Simulation summary

At the DD-RSH-CAM level, P on In's site in In3AlAs4 in P-43m (an ordered alloy) shows a 0–0 transition energy for hole capture starting from charge state +1 of 0.71 eV, a lattice reorganization energy λ (h⁺ capture, initial q = +1) of 0.24 eV, an average vibrational quantum for hole capture by a center of charge +1 of 24 meV, a lower limit of the Huang-Rhys parameter for hole capture at q = +1 of 10.0, a classical hole capture barrier from the configuration coordinate diagram (initial charge +1) of 0.23 eV and an emission peak energy for radiative hole capture in charge state +1 of 0.47 eV.